With r²SCAN+rVV10, we obtain for Sr2OTe in P4/nmm a formation energy from the elements of -2.5 eV/atom.

Calculations on Cu2HgIn2S5 in C2221 with r²SCAN yield a density of 5.39 g cm⁻³, an energy relative to competing phases of 7 meV atom⁻¹ and a cohesive energy of 3.32 eV/atom.

Calculations on olivine-type Ca2SiSe4 with r²SCAN+rVV10 yield a computed band gap of 2.9 eV.

Calculations on V2B in I4/m (NM calculation) with r²SCAN yield a density of 5.99 g cm⁻³, a cohesive energy of 5.79 eV/atom and a N(EF) of 0.605 per eV per atom.

With r²SCAN, we obtain for Al2CTe in I-42d a formation energy from the elements of -0.3 eV/atom.

Calculations on UAl3 in Pm-3m with r²SCAN yield a net spin moment of 0.0 μ_B/atom.

Calculations on Ba3LaIn4 in P4/mmm with r²SCAN yield a maximum local magnetic moment of 0.30 μ_B, a saturation magnetization of 0.00 T, a magnitude of the spin polarization at the Fermi level of 0.00 % and an E(lowest non-FM order) − E(FM) of -7 meV per magnetic atom.

With r²SCAN, we obtain for CsCl-type LaZn in Pm-3m a rigidity modulus of 27 GPa and an elastic modulus (E) of 69 GPa.

With r²SCAN, we obtain for TiTa3C4 in Pm-3m a rigidity modulus of 235 GPa and an elastic modulus (E) of 568 GPa.

Calculations on the (10-11) surface of Hf2CAs in P63/mmc with r²SCAN yield a γ_surf of 1.8 J/m2.

Calculations on the (11-20) surface of ZnAlSbS in R3m with r²SCAN+rVV10 yield a γ_surf of 0.5 J/m2.

Calculations on stannite Cu2HgSnTe4 with r²SCAN+rVV10 yield an elongation of the equilibrium crystal habit of 1, a flatness of the crystal's equilibrium form of 1.094, a proportion of the equilibrium particle surface occupied by the dominant facet type of 31 %, an average surface energy of the equilibrium crystal shape of 0.46 J/m2, a formation energy of a 5 nm nanoparticle of -0.058 eV/atom and a sphericity (Wulff construction) of 0.96.

Calculations on K2PtTe2 in Immm with r²SCAN (remark: another defect is cheaper) yield a ΔE for the lowest-energy site swap of two unlike atoms of 2.68 eV.

Calculations on VCrCo6 in P-6m2 with r²SCAN yield a net spin moment of 0.4 μ_B/atom.

With r²SCAN, we obtain for Zn3AlAsS3 in R3m a density of 4.00 g cm⁻³, an energy relative to competing phases of 13 meV atom⁻¹ and a cohesive energy of 3.35 eV/atom.

With r²SCAN, we obtain for SrYNi2P2 in P63/mmc a rigidity modulus of 56 GPa and an elastic modulus (E) of 142 GPa.

Calculations on Na2HgO2 in I4/mmm with r²SCAN+rVV10 yield a formation energy from the elements of -1.2 eV/atom.

Calculations on CrCo4 in I4/m with r²SCAN yield a net spin moment of 0.9 μ_B/atom.

With r²SCAN+rVV10, we obtain for Ho5PdSb2 in Pnma a density of 9.33 g cm⁻³, an energy relative to competing phases of -1 meV atom⁻¹ and a N(EF) of 0.55 per eV per atom.

With a search for hops corrected in HSE06 (with a learned potential, which alone relaxed some or all structures), we obtain for zircon-type lutetium orthovanadate in I41/amd (ion: H, by: interstitial, directions: 1) a HSE06 diffusion barrier for interstitial hydrogen along the most favourable path of 0.359 eV.

Calculations on the (001) surface of YRu2Si2 in I4/mmm with RPA, on RPBE's structures yield a CO adsorption energy E_ads calculated within the random-phase approximation (RPA) of -0.44 eV.

With r²SCAN+rVV10, we obtain for CeSbS in P4/nmm a formation energy from the elements of -1.7 eV/atom.

With r²SCAN, we obtain for a dilute Mo solute in Ti2Rh5Al in Pbam an E_sol(Mo) of -0.15 eV, a ΔH_sol(Mo) at saturation of 0.20 eV and a Mo solute misfit volume ΔV of 0.9 Å³.

Calculations on Mn2VO5 in C2/c with HSE yield a maximum local magnetic moment of 4.16 μ_B, a saturation magnetization of 0.12 T and an E(lowest non-FM order) − E(FM) of -35 meV per magnetic atom.